Computed values

[r²SCAN+U] brownmillerite Sr2CoGaO5 in Pnma: ρ_calc = 5.28 g cm⁻³, energy above the convex hull of competing phases = 3 meV per atom
[r²SCAN] Lu2MnAu2 in P4/mbm: maximum local magnetic moment = 4.39 Bohr magnetons, saturation magnetisation μ_0M_s = 0.00 T, magnitude of the spin polarisation of the Fermi-level density of states = 0.0 %, energy by which FM order is favored over the best competing order = -71.9 meV per magnetic atom
[r²SCAN+U] CoMnF4 in Pm: ρ_calc = 4.53 g cm⁻³, energy above the convex hull of competing phases = 29 meV per atom
[r²SCAN] BaCdAs in C2/m: formation energy from the elements = -0.9 eV per atom
[r²SCAN] CeRhGe2 in Cmcm: total magnetic moment per atom = 0.0 μB/atom
[r²SCAN] BaPt4Au in Cmmm: ρ_calc = 15.42 g cm⁻³, energy above the convex hull of competing phases = 37 meV per atom, cohesive energy = 5.22 eV per atom, Fermi-level density of states = 0.54 per eV per atom
[r²SCAN] Co2Ni3Al6 in P4/mmm: bulk modulus = 156 GPa
[r²SCAN] beta-MgH2 in Pa-3: calculated energy band gap = 3.2 eV
[r²SCAN] ThMg2 in I4/mmm: formation energy from the elements = 0.0 eV per atom [measured: ThMg2 (phase not stated): formation enthalpy = -7.5 kcal/mol (298 K)]
[GGA-PBE] zeta-Fe2N-type V2C: shear modulus of elasticity = 121 GPa, modulus of elasticity in tension = 311 GPa
[r²SCAN+U] ZnCo(SeO3)2 in P21/c: maximum local magnetic moment = 2.62 Bohr magnetons, saturation magnetisation μ_0M_s = 0.00 T, energy by which FM order is favored over the best competing order = -9.9 meV per magnetic atom
[r²SCAN] Ba2ZnP2 in Ibam: optical dielectric constant calculated with r2SCAN = 8.45